First-principles data

crystal  space group  case  theory  remark  structural relaxation energy of the q = +1 state from the atomic positions of the q = 0 state [eV]
zincblende Si0.5Ge0.5  #216  silicon self-interstitial, ordered compound, not a random alloy, M_tot(q = +1) = 1 μB, M_tot(q = 0) = 0 μB  r²SCAN  one charge is never the lowest (negative U); one charge would lose its carrier to a band; from an extrapolated curve; such values missed their lab check  0.29